DFT results

## thionyl fluoride [P21/c, #14]
r2SCAN+rVV10 results
formation energy from the elements: -1.7 eV per atom

## VMoB3 [Cmcm]
DFT-r2SCAN results
vanadium 3d occupation number per atom: 3.9
normalized first moment of the occupied V 3d projected density of states about EF: -3.23 eV
molybdenum 4d occupation number per atom: 5.2
normalized first moment of the occupied Mo 4d projected density of states about EF: -3.93 eV
boron 2p occupation number per atom: 2.5
normalized first moment of the occupied B 2p projected density of states about EF: -6.01 eV

## Ba2TaAs3 [Cmce, #64]
r2SCAN+rVV10 shifted to the HSE06 gap results
refractive index na at 589 nm: 2.77
nb(589 nm): 3.99
RI at 589 nm (along c): 3.75

## tetragonal strontium hafnate
DFT-r2SCAN results
hafnium 5d occupation number per atom: 1.8
barycentre of the filled part of the Hf 5d band referenced to the valence band edge Ev: -2.72 eV
oxygen 2p occupation number per atom: 5.1
barycentre of the filled part of the O 2p band referenced to the valence band edge Ev: -1.66 eV

## SrFe2Cl8 [C2/c]
r2SCAN+U+rVV10 results
density of states effective mass for electrons: 28 m0
effective DOS Nc (T = 300 K): 3.7e+21 cm⁻³
energy difference from the first conduction band to the next with the same spin: 0.00 eV
hole effective mass mh*: 28 m0
m*_DOS,h: 11 m0
effective density of states in the valence band at 300 K: 8.8e+20 cm⁻³

## LuOs2Si2 [I4/mmm, #139]
DFT-r2SCAN results
ρλ product along the least favorable axis: 13.4 ×10⁻¹⁶ Ω m²

## La3Ru8B6 [Fmmm]
DFT-r2SCAN results
formation energy from the elements: -0.5 eV per atom

## Ba6Y3Cu6Co3O22 [P2/m, #10]
DFT-HSE06 results
computed spin-resolved band gap (one channel): 2.08 eV

## Ca2IrGe2 [C2/m, #12]
DFT-r2SCAN results
ρλ product along the least favorable axis: 60.6 ×10⁻¹⁶ Ω m²

## TlNiUS3 [Cmcm, #63]
DFT-r2SCAN results
volume: 23 Å^3/atom

## Nb4InB2As [P-6m2, #187]
DFT-r2SCAN results
CIELAB lightness: 75
CIE a*: -1
colour coordinate b*: -1
chroma C*: 1

## MgMnScS4 [C2/c, #15]
DFT-r2SCAN results
mean Mn spin moment together with the spin it induces in its surroundings: 4 μB

## Sc2O2Se [P-3m1]
DFT-r2SCAN results
in-plane electron effective mass m*ab: 0.70 m0
electron effective mass along the c axis: 1.1 m0

## Sc2Pd4Zn3 [C2/m, #12]
DFT-r2SCAN results
mean Bader charge on scandium atoms: 1.60 e
mean Bader charge on palladium atoms: -0.86 e
mean Bader charge on zinc atoms: 0.08 e

## C22H26F4I2N4O2 [P-1, #2]
r2SCAN+rVV10 results
rate of change of the band gap with pressure: -185 meV/GPa
computed volume deformation potential of the band gap aV: 2.43 eV
computed change in the smallest direct energy gap per unit volumetric strain: 2.54 eV
bulk modulus under hydrostatic loading: 13.1 GPa

## Zn4NiSe5 [P1, #1]
DFT-r2SCAN results
energy separation to the next valence band of the same spin: 0.45 eV

## Y2MnFeO6 [P21/c, #14]
r2SCAN+U results
rate of change of the band gap with pressure: -15.4 meV/GPa
computed volume deformation potential of the band gap aV: 2.75 eV
d ln M/d ln V: 0.26
bulk modulus under hydrostatic loading: 179 GPa

## RbTlVI6 [P312, #149]
r2SCAN+U+rVV10 results
unsigned on-site spin magnetic moment (V, w/ SOC): 2.57 μB

## ScGaSi [Cmcm, #63]
DFT-r2SCAN results
imaginary part of the interband dielectric function at 3 eV: 16
imaginary part of the interband dielectric function at 5 eV: 11

## La4YC10 [Fmmm, #69]
DFT-r2SCAN results
imaginary part of the interband dielectric function at 0.5 eV: 15
imaginary part of the interband dielectric function at 0.75 eV: 4.3
imaginary part of the interband dielectric function at 1 eV: 1.8
imaginary part of the interband dielectric function at 1.25 eV: 1.1
imaginary part of the interband dielectric function at 1.5 eV: 0.80
imaginary part of the interband dielectric function at 2 eV: 0.44

## kappa-phase Hf9W4Ni
DFT-r2SCAN results
hafnium 5d occupation number per atom: 3.0
normalized first moment of the occupied Hf 5d projected density of states about EF: -1.66 eV
tungsten 5d occupation number per atom: 5.1
normalized first moment of the occupied W 5d projected density of states about EF: -2.08 eV
nickel 3d occupation number per atom: 8.8
normalized first moment of the occupied Ni 3d projected density of states about EF: -2.55 eV

## V2Rh3Ge [Cmmm, #65]
DFT-r2SCAN results
V 3d partial density of states at the Fermi level per eV per V atom: 0.80
Rh 4d partial density of states at the Fermi level per eV per Rh atom: 0.27
Ge 4s partial density of states at the Fermi level per eV per Ge atom: 0.029
Ge 4p partial density of states at the Fermi level per eV per Ge atom: 0.087

## Fr2Tl3Cl5 [C2/m, #12]
r2SCAN + SOC results
valence-band spin-splitting energy: 0.00 meV
valence-band spin-splitting coefficient α: 0.00 eV Å
conduction band spin-splitting energy: 0.00 meV
CB spin-splitting coefficient α: 0.00 eV Å

## V4Ir5Ga [P4/mmm, #123]
DFT-r2SCAN results
unsigned on-site spin magnetic moment (V, w/ SOC): 0.70 μB